First-principles data

When the reaction [C7H5O2]* + MoO2Cl2 → Cl* + [C7H5O2]MoO2Cl at a full inhibitor layer of benzoic acid (bound by PhCOOH + NH2* → C7H5O2* + NH3; 4.3 per nm²), less one molecule per cell, on amorphous Si3N4 with 4.3×10¹⁴ cm⁻² NH2 and 4.3×10¹⁴ cm⁻² NH (1.16 nm² surface unit cell, gas-phase pressure of 10 Pa) is calculated with transition-state theory on rev-vdW-DF2//r²SCAN+rVV10 (remark: not checked against measurements; from a constrained structure, not a true saddle; its edge-sharing tetrahedra may be unusually reactive; one patch of a glass that a learned potential made; the slab has a lower form; the true top may be higher; with estimated vibrations), the log10 of the net turnover frequency in s⁻¹ at 250 °C, neglecting competing reactions is -10.2, the log10 of the net turnover frequency in s⁻¹ at 400 °C, neglecting competing reactions is -8.0 and the log10 of the net turnover frequency in s⁻¹ at 550 °C, neglecting competing reactions is -6.6.
When the reaction GeH4 → GeH3* + H* (opening one of the surface's Si-Si bonds) on Si(110) at 1 ML H coverage (one H on every top-layer Si) (1.25 nm² surface unit cell, gas-phase pressure of 10 Pa) is calculated with transition-state theory on HSE06-D3(BJ)//r²SCAN+rVV10 (remark: r2SCAN+rVV10 missed its lab check on sticking probabilities; the product can fall back, so it assumes a further step that takes 1 s; with estimated vibrations), the log10 of the net turnover frequency in s⁻¹ at 150 °C, neglecting competing reactions is -25.4, the log10 of the net turnover frequency in s⁻¹ at 250 °C, neglecting competing reactions is -20.2, the log10 of the net turnover frequency in s⁻¹ at 350 °C, neglecting competing reactions is -16.9 and the log10 of the net turnover frequency in s⁻¹ at 450 °C, neglecting competing reactions is -16.0.
We ran transition-state theory on r²SCAN+rVV10 on the reaction Hf(NMe2)4 → HfC4H12N2* + C2H6N* + C2H6N* (Hf(NMe2)4 = tetrakis(dimethylamido)hafnium) at a full inhibitor layer of butanethiol (bound by BuSH → C4H9S* + H*; 0.7 per nm²) on SiO2 (amorphous, dried, strained exposed Si, 1.4 free OH/nm²) (1.45 nm² surface unit cell, gas-phase pressure of 10 Pa) (remark: not checked against measurements; an unconfirmed saddle; one patch of a glass that a learned potential made; the product can fall back, so it assumes a further step that takes 1 s; the slab has a lower form; with estimated vibrations) and found that its log10 of the net turnover frequency in s⁻¹ at 150 °C, neglecting competing reactions is -1.3, its log10 of the net turnover frequency in s⁻¹ at 250 °C, neglecting competing reactions is -2.1 and its log10 of the net turnover frequency in s⁻¹ at 350 °C, neglecting competing reactions is -5.1.
When the reaction Ru(dmpd)2 → C14H21Ru* + H* (by C-H scission; Ru(dmpd)2 = bis(2,4-dimethylpentadienyl)ruthenium) at a full inhibitor layer of aniline (bound by aniline → C6H6N* + ½ H2; 1.9 per nm²) on bare Ru(0001) (1.57 nm² cell, gas at 10 Pa) is calculated with transition-state theory on optB88-vdW//r²SCAN+rVV10 (remark: not checked against measurements; assumes that the H is carried off; with estimated vibrations), the log10 of the net turnover frequency in s⁻¹ at 150 °C, neglecting competing reactions is -0.9, the log10 of the net turnover frequency in s⁻¹ at 250 °C, neglecting competing reactions is -1.3 and the log10 of the net turnover frequency in s⁻¹ at 350 °C, neglecting competing reactions is -1.5.
When the reaction [C2H3O2]* + HfI4 → I* + [C2H3O2]HfI3* at a full inhibitor layer of acetic acid (bound by AcOH → C2H3O2* + ½ H2; 6.7 per nm²), less one molecule per cell, on pristine Cu(111) (1.48 nm² surface unit cell, gas-phase pressure of 10 Pa) is calculated with transition-state theory on optB88-vdW//r²SCAN+rVV10 (remark: not checked against measurements; from a constrained structure, not a true saddle; the top may be a constrained point on the way into the layer; with estimated vibrations), the log10 of the net turnover frequency in s⁻¹ at 150 °C, neglecting competing reactions is -1.7, the log10 of the net turnover frequency in s⁻¹ at 250 °C, neglecting competing reactions is -1.3 and the log10 of the net turnover frequency in s⁻¹ at 350 °C, neglecting competing reactions is -1.1.
We ran transition-state theory on HSE06-D3(BJ)//r²SCAN+rVV10 on the reaction O-H* + MoO2Cl2 → O-MoO2Cl* + HCl at a full inhibitor layer of butylamine (bound by BuNH2 + OH* → C4H10N* + H2O; 3.6 per nm²) on amorphous Al2O3 with 7.2 OH/nm² (1.11 nm² surface unit cell, gas-phase pressure of 10 Pa) (remark: not checked against measurements; an unconfirmed saddle; one patch of a glass that a learned potential made; the separated products may be too high; the slab has a lower form; with estimated vibrations) and found that its log10 of the net turnover frequency in s⁻¹ at 250 °C, neglecting competing reactions is 3.9, its log10 of the net turnover frequency in s⁻¹ at 400 °C, neglecting competing reactions is 3.1 and its log10 of the net turnover frequency in s⁻¹ at 550 °C, neglecting competing reactions is 2.5.
When the reaction O-H* + Ru(tmm)(CO)3 → O-Ru(CO)3(tmm·H)* (Ru(tmm)(CO)3 = tricarbonyl(trimethylenemethane)ruthenium) at a full inhibitor layer of acetic acid (bound by AcOH + OH* → C2H3O2* + H2O; 3.4 per nm²), less one molecule per cell, on a-WO3 surface (4.1 OH nm⁻²) representing the native oxide of tungsten (1.46 nm² surface unit cell, gas-phase pressure of 10 Pa) is calculated with transition-state theory on HSE06-D3(BJ)//r²SCAN+rVV10 (remark: not checked against measurements; from a constrained structure, not a true saddle; one patch of a glass that a learned potential made; the product can fall back, so it assumes a further step that takes 1 s; with estimated vibrations), the log10 of the net turnover frequency in s⁻¹ at 150 °C, neglecting competing reactions is -7.0, the log10 of the net turnover frequency in s⁻¹ at 250 °C, neglecting competing reactions is -8.3 and the log10 of the net turnover frequency in s⁻¹ at 350 °C, neglecting competing reactions is -9.2.
We ran transition-state theory on optB88-vdW//r²SCAN+rVV10 on the reaction ethanedithiol → C2H5S2* + H* (by S-H scission; ethanedithiol = 1,2-ethanedithiol) on bare W(110) (1.13 nm² cell, gas at 10 Pa) (remark: r2SCAN+rVV10 missed its lab check on sticking probabilities; with estimated vibrations) and found that its log10 of the net turnover frequency in s⁻¹ at 150 °C, neglecting competing reactions is 4.4, its log10 of the net turnover frequency in s⁻¹ at 250 °C, neglecting competing reactions is 4.4, its log10 of the net turnover frequency in s⁻¹ at 350 °C, neglecting competing reactions is 4.3 and its log10 of the net turnover frequency in s⁻¹ at 450 °C, neglecting competing reactions is 4.3.
When the reaction O-H* + HfCp2Cl2 → O-Hf(C5H5)2Cl* + HCl (HfCp2Cl2 = dichlorobis(cyclopentadienyl)hafnium) at a full inhibitor layer of bis(dimethylamino)dimethylsilane (bound by SiMe2(NMe2)2 + H* → SiC4H12N* + C2H7N; 1.7 per nm²) on amorphous HfO2 with 6.7 OH per nm² (1.19 nm² cell, gas at 10 Pa) is calculated with transition-state theory on rev-vdW-DF2//r²SCAN+rVV10 (remark: not checked against measurements; from a constrained structure, not a true saddle; one patch of a glass that a learned potential made; with estimated vibrations), the log10 of the net turnover frequency in s⁻¹ at 150 °C, neglecting competing reactions is -15.2, the log10 of the net turnover frequency in s⁻¹ at 250 °C, neglecting competing reactions is -12.0 and the log10 of the net turnover frequency in s⁻¹ at 350 °C, neglecting competing reactions is -9.9.
When the reaction O-H* + HfCl4 → O-HfCl3* + HCl at a full inhibitor layer of aniline (bound by aniline + OH* → C6H6N* + H2O; 4.2 per nm²) on Cu2O(100) with 5.6 bridging OH per nm² (a model of copper's native oxide) (1.43 nm² cell, gas at 10 Pa) is calculated with transition-state theory on r²SCAN+rVV10 (remark: not checked against measurements; with estimated vibrations), the log10 of the net turnover frequency in s⁻¹ at 150 °C, neglecting competing reactions is -15.9, the log10 of the net turnover frequency in s⁻¹ at 250 °C, neglecting competing reactions is -12.9 and the log10 of the net turnover frequency in s⁻¹ at 350 °C, neglecting competing reactions is -10.8.
When the reaction WCl5 → WCl4* + Cl* at a full inhibitor layer of acetylacetone (enol) (bound by Hacac → C5H7O2* + ½ H2; 3.4 per nm²) on bare TiN(100) slab (1.78 nm² surface unit cell, gas-phase pressure of 10 Pa) is calculated with transition-state theory on r²SCAN+rVV10 (remark: not checked against measurements; each molecule is taken to wait as the bound ion; the adsorbed precursor is ionized, so this holds only at about one per cell; the product can fall back, so it assumes a further step that takes 1 s; with estimated vibrations), the log10 of the net turnover frequency in s⁻¹ at 250 °C, neglecting competing reactions is -9.5, the log10 of the net turnover frequency in s⁻¹ at 400 °C, neglecting competing reactions is -8.5 and the log10 of the net turnover frequency in s⁻¹ at 550 °C, neglecting competing reactions is -9.6.
When the reaction MoO2(acac)2 → MoO(acac)2* + O* (MoO2(acac)2 = bis(acetylacetonato)dioxomolybdenum) at a full inhibitor layer of acetic acid (bound by AcOH → C2H3O* + O* + ½ H2; 3.9 per nm²) on bare Mo(110) (1.54 nm² cell, gas at 10 Pa) is calculated with transition-state theory on optB88-vdW//r²SCAN+rVV10 (remark: not checked against measurements; other bonds change too; the product can fall back, so it assumes a further step that takes 1 s; with estimated vibrations), the log10 of the net turnover frequency in s⁻¹ at 150 °C, neglecting competing reactions is 3.7, the log10 of the net turnover frequency in s⁻¹ at 250 °C, neglecting competing reactions is 3.0 and the log10 of the net turnover frequency in s⁻¹ at 350 °C, neglecting competing reactions is 2.5.